{"compound": "monoclinic hafnium oxide", "space_group": "P21/c", "system": "osmium dopant on a hafnium site (Os_Hf), net spin 1 μB at charge +3 and 2 μB at charge +2", "method": "HISS", "remark": "the host also self-traps holes; such barriers missed their lab check, and real ones can be far lower", "classical hole trapping barrier from configuration-coordinate potential energy curves, defect charge +2 before capture [eV]": 0.03, "ΔEb for h⁺ capture (Marcus), initial charge state +2 [eV]": 0.03}
{"compound": "an isolated pair of neutral Ni and Ba atoms", "system": "lowest electronic state found, spin-unrestricted", "method": "scalar-relativistic r²SCAN", "net number of unpaired electrons at 0.3 Å": 0.00, "net number of unpaired electrons at 0.35 Å": 0.00, "net number of unpaired electrons at 0.4 Å": 0.00, "net number of unpaired electrons at 0.45 Å": 4, "net number of unpaired electrons at 0.5 Å": 4, "net number of unpaired electrons at 0.7 Å": 2}
{"compound": "methylated amorphous SiO2 (a model of SiOCH), with 2.8 Si-CH3 and 1.4 OH per nm², carrying the product of O-H* + Ru(cymene)(chd) → O-Ru(cymene)(chd·H)*", "system": "reaction Ru(cymene)(chd·H)* + H2 → RuH(cymene)(chd·H)* + H* (with that H on an atom that held the fragment), 1.45 nm² cell, gas at 10 Pa", "method": "transition-state theory on ωB97M-V//r²SCAN+rVV10", "remark": "not checked against measurements; a by-product's leaving isn't counted; a lower path may exist; a product has no bond to the surface, and might desorb; one patch of a glass that a learned potential made; other bonds change too; the product can fall back, so it assumes a further step that takes 1 s; the slab may have a lower form; with estimated vibrations", "common logarithm of the net per-site reaction rate in s⁻¹ at 150 °C, competition from other reactions ignored": -10.0, "common logarithm of the net per-site reaction rate in s⁻¹ at 250 °C, competition from other reactions ignored": -7.4, "common logarithm of the net per-site reaction rate in s⁻¹ at 350 °C, competition from other reactions ignored": -6.4, "common logarithm of the net per-site reaction rate in s⁻¹ at 450 °C, competition from other reactions ignored": -6.9}
{"compound": "Sn at the Σ3 (112)[1-10] symmetric tilt grain boundary (coherent twin) in bcc Mo", "system": "substituting for Mo, 2.74 solute atoms per nm²", "method": "r2SCAN", "closest Sn-Mo approach [Å]": 2.79, "QTAIM (Bader) atomic charge of the Sn solute [e]": -0.22, "segregation-induced normal expansion of the grain boundary, relative to the undecorated boundary [Å]": 0.08}
{"compound": "reactant complex of the gas-phase reaction Ti(N(CH3)2)4 + C6H5OH → Ti(OC6H5)(N(CH3)2)3 + HN(CH3)2", "system": "singlet; second reactant: a molecular model of a phenolic hydroxyl; surface modeled: an oxidised carbon mask, or a resist", "method": "ωB97X-D3(BJ)", "titanium–nitrogen distance for the bond that the reaction cleaves [Å]": 1.96, "Ti–N Mayer BO (bond cleaved in the reaction)": 0.74, "hydrogen–oxygen distance for the bond that the reaction cleaves [Å]": 0.99, "H–O Mayer BO (bond cleaved in the reaction)": 0.89, "titanium–oxygen distance for the bond that the reaction forms [Å]": 3.99, "Mayer bond order of the Ti–O bond formed in the reaction": 0.00}
{"compound": "a-In-Zn-O (cation ratio In:Zn = 1:3)", "system": "O atom (neighbours Zn at 1.94 Å (which has 4 O), In at 2.03 Å (5 O), Zn at 2.06 Å (4 O), Zn at 2.09 Å (6 O); 2.53 Å from the defect) at interstitial H (charge -1; as H on metal; nearest metals Zn at 1.7 Å, Zn at 1.7 Å, Zn at 2.9 Å, In at 2.9 Å and Zn at 3.1 Å)", "method": "r2SCAN", "remark": "not checked against measurements; a learned potential made the glass; usually not the lowest form at this charge; without the cell's charged background, about 0.2 eV higher per unit of positive charge; with the core hole its sign may differ", "O 1s binding energy shift in the initial-state approximation, relative to the O mean in the pristine film [eV]": -0.50, "O 1s binding energy shift in the initial-state approximation, relative to the same atom without the defect [eV]": -0.68}
{"compound": "TaN (tantalum nitride)", "space_group": "P-6m2", "system": "He_i migration, at the highest saddle for diffusion in three dimensions, He next to 2 Ta and 3 N", "method": "r2SCAN", "q_Bader(He) [e]": -0.08, "V_Bader(He) [Å3]": 3.0}
{"compound": "amorphous InGaZnO4 (cooled at 3 K/ps)", "system": "Zn atom (bonded to 4 O; 3.54 Å from the defect) at interstitial H (charge +1; as a hydroxyl; nearest metals Zn at 2.6 Å, Ga at 2.6 Å, Zn at 2.7 Å, In at 2.8 Å and In at 3.2 Å)", "method": "HSE06 on r²SCAN geometries", "remark": "such values missed their lab check; a learned potential made the glass; includes a lasting rearrangement of the glass", "electric quadrupole interaction constant C_Q(⁶⁷Zn) [MHz]": -13.4}